Computed values

When polar orthorhombic (Pca21) Hf0.5Zr0.5O2 with Te on 12.5% of the cation sites (stress-free, one quasi-random Hf14Zr14Te4O64 cell, single domain, axis 1 the long one and 3 along the polarization as counted from fluorite) is calculated with HSE06 (remark: not checked against measurements), the d31 piezoelectric coefficient is -3.8 pm/V, the d32 piezoelectric coefficient is -1.0 pm/V, the d15 piezoelectric coefficient is -6.9 pm/V and the d24 piezoelectric coefficient is 6.9 pm/V.
We ran r2SCAN on polar orthorhombic (Pca21) ZrO2 with Gd on 6.25% of the cation sites, Ge on 3.12% of the cation sites and compensating vacancies on 1.56% of the O sites (stress-free, one quasi-random Zr29Gd2GeO63 cell, single domain, axis 1 the long one and 3 along the polarization as counted from fluorite) (remark: not checked against measurements) and found that its d31 piezoelectric coefficient is -1.2 pm/V, its d32 piezoelectric coefficient is -3.4 pm/V, its d15 piezoelectric coefficient is 2.0 pm/V and its d24 piezoelectric coefficient is 14.1 pm/V.
We ran PBEsol on polar orthorhombic (Pca21) Hf0.5Zr0.5O2 with Ge on 6.25% of the cation sites and uncompensated vacancies on 3.12% of the O sites (stress-free, one quasi-random Hf15Zr15Ge2O62 cell, single domain, axis 1 the long one and 3 along the polarization as counted from fluorite) (remark: not checked against measurements) and found that its d31 piezoelectric coefficient is -2.4 pm/V, its d32 piezoelectric coefficient is -3.0 pm/V, its d15 piezoelectric coefficient is -5.2 pm/V and its d24 piezoelectric coefficient is 8.7 pm/V.
We ran LDA on Pca2_1 Hf0.5Zr0.5O2:(Y,Ge) with 12.5% Y and 6.25% Ge on the cation sublattice and 3.12% charge-compensating V_O on the O sublattice (cell and ions relaxed to zero stress, single Hf13Zr13Y4Ge2O62 SQS cell, single-domain state, 1 along the long axis, 3 along P measured from the fluorite phase) (remark: not checked against measurements) and found that its d31 piezoelectric coefficient is 3.7 pm/V, its d32 piezoelectric coefficient is -1.7 pm/V, its d15 piezoelectric coefficient is 1.1 pm/V and its d24 piezoelectric coefficient is 14.7 pm/V.